Calculated properties

According to r2SCAN meta-GGA, fluorine interstitial at the coincident-site interface joining B20 CoSi(001) to the N-terminated TiN(111) face (one solute atom per 1.15 nm², matched at 6:15 surface cells, rotated by 0°, TiN strained by 1.5% and -2.4%) (remark: not checked against measurements; an idealized interface, with no sites tried inside the TiN; may not be fully relaxed; the host has moments that may be an artifact; the interface was relaxed in a higher electronic state) has a free surface segregation energy, bulk CoSi interstitial site → TiN fracture surface (negative when surface-bound) of -7.55 eV.
According to r2SCAN meta-GGA, interstitial O at the coincidence interface of B20 CoSi(001) with Ti(0001) (one solute atom per 1.15 nm², matched at 6:15 surface cells, rotated by 0°, Ti strained by 3.4% and -0.5%) (remark: not checked against measurements; an idealized interface, with no sites tried inside the Ti; the partner has distorted; may not be fully relaxed; the host has moments that may be an artifact; the interface was relaxed in a higher electronic state; the conductor would break within itself first) has a free-surface segregation energy from an interstitial site in bulk CoSi (negative if bound) (solute on the Ti fracture surface) of -7.17 eV.
At the r2SCAN meta-GGA level, interstitial F at the coincidence interface of B20 CoSi(001) with O-terminated α-quartz SiO2(0001) (one solute atom per 1.54 nm², matched at 8:7 surface cells, rotated by 0°, SiO2 strained by 2.9% and 1.8%) (remark: not checked against measurements; an idealized interface, with no sites tried inside the SiO2; the partner has distorted; may not be fully relaxed; the host has moments that may be an artifact; the interface was relaxed in a higher electronic state; the conductor would break within itself first; the fracture surfaces are metastable; the bare oxygen-rich face may have a lower form) shows an E_seg^FS, interstitial solute from bulk CoSi to the CoSi fracture surface (negative = bound) of -7.18 eV.
According to r2SCAN meta-GGA, interstitial C at the coincidence interface of B20 CoSi(001) with Ta-terminated WC-type TaN(0001) (one solute atom per 1.54 nm², matched at 8:21 surface cells, rotated by 0°, TaN strained by -0.5% and -1.5%) (remark: not checked against measurements; an idealized interface, with no sites tried inside the TaN; the host has moments that may be an artifact; the interface was relaxed in a higher electronic state; a lower, rearranged form isn't counted; the conductor would break within itself first) has an E_seg^FS, interstitial solute from bulk CoSi to the CoSi fracture surface (negative = bound) of -2.79 eV.